DFT results

wurtzite GaN in P63mc, Fe on Ga's site next to O on N's site, charge 0, spin 2, about Cs symmetry, nucleus: Ga with 4 N at 1.91 to 1.96 Å, 3.2 Å from the atom with the most spin, mean of 2 alike by PBEsol on HSE06 geometries -> ⁶⁹Ga quadrupolar coupling constant CQ -8.40 MHz, atomic spin population (Voronoi partitioning) 0.012 electrons